[r²SCAN] Cs₂Li₂PbO₄ in C2/m: density = 6.38 g/cm³, cohesive energy = 3.60 eV/atom
[r²SCAN] PtIn in P6/mmm: energy of formation = -0.61 eV per atom